Calculated properties

compound; space group; system; method; cell volume per atom [Å³/atom]
BaSrNi2S6; #164; (2,2) superlattice; PBEsol; 20
Mo2SiP; Pmc21; 1 + 1 superlattice; PET-OMAD-S (machine-learned potential); 14